Calculated properties

Within DFT-PBEsol, the (010) surface of SrFeO2Cl in C2/m (7.8 Å film) (remark: not the ground state) is found to have an ionization potential of 3.75 eV.

Within DFT-r2SCAN, the (11-20) surface of Ca2LuSbO6 in R-3 (8.6 Å film) is found to have an ionization potential of 5.95 eV.

The (010) surface plane of RbGeF$_{2}$Cl in P2$_{1}$/m (9.0 Å thick) was studied in DFT-r2SCAN, where its ionization potential equals 6.11 eV.

Within DFT-HSE06, the (100) surface of Ag3Br2Cl2 in P-1 (7.8 Å film) is found to have an ionization potential of 7.03 eV.

The (110) surface plane of PdSeI$_{2}$ in P-1 (10.7 Å thick) was studied in DFT (LDA), where its ionization potential equals 5.85 eV.

The (010) surface of NaCoNi2O6 in C2/m (12.5 Å film) was studied in HSE12s, where its ionization potential equals 7.37 eV.

The (001) surface of AuCuSeS3 in P21/m (15.3 Å film) was studied in DFT-PBEsol, where its ionization potential equals 5.00 eV.

Within DFT-r2SCAN, the (11-20) surface of InAlO3 in R3c (10.3 Å film) is found to have an ionization potential of 6.83 eV.

Within DFT (LDA), the (010) surface of PbGe2F6 in C2/m (13.9 Å film) is found to have an ionization potential of 6.06 eV.

A (010)-oriented film of Cs$_{2}$Se (approximately 10 Å thick, with Rb on the outermost Cs sites) was studied in DFT-PBEsol, where its ionization potential equals 3.01 eV.

The (11-20) surface plane of TlPbCsBr$_{6}$ in P312 (7.5 Å thick) was studied in PBEsol+D3(BJ), where its ionization potential equals 6.55 eV.

Within DFT-PBEsol, the (11-20) surface plane of Na$_{2}$RbCs$_{3}$As$_{2}$ in P3m1 (13.5 Å thick) is found to have an ionization potential of 2.53 eV.

The (010) surface plane of HfPbO$_{3}$ in P2$_{1}$/m (5.1 Å thick) was studied in DFT-PBEsol, where its ionization potential equals 5.50 eV.

Within DFT-HSE06, the (100) surface plane of AgCsBr$_{2}$ in P4/nmm (10.4 Å thick) is found to have an ionization potential of 6.16 eV.

Within PBEsol+D3, the (100) surface plane of Hg$_{4}$MgSTe$_{4}$ in I-4m2 (4.5 Å thick) is found to have an ionization potential of 5.30 eV.

The (010) surface plane of ordered Ga$_{2}$Se$_{1.5}$Te$_{1.5}$ in Cm (8.1 Å thick) was studied in WC, where its ionization potential equals 5.24 eV.